a Ga vacancy near the interface of Al2O3 on As-terminated In0.5Ga0.5As(001), 8.4 Å into the In0.5Ga0.5As from interface 2, the lower As-terminated (001) face of In0.5Ga0.5As against Al2O3, at a site bonded to 4 As by HSE (remark: one site in one model; shallow levels aren't counted; the defect moves or rebonds away from this site) => equilibrium defect charge state across the full band gap of In0.5Ga0.5As 1 e
missing indium atom near the interface of In0.5Ga0.5As coherently grown on InP(001), 3.7 Å into the InP from interface 1, at a site bonded to 4 P by HSE (remark: one site in one model; shallow levels aren't counted; the defect moves or rebonds away from this site) => equilibrium defect charge state across the full band gap of In0.5Ga0.5As 1 e